Calculated properties

r2SCAN predicts that CuIrZn6 (space group Pmm2, orthorhombic) has an enthalpy of formation of -0.17 eV per atom.

r2SCAN+rVV10 gives C14H17N3 (space group P-1, triclinic) an enthalpy of formation of -0.04 eV per atom.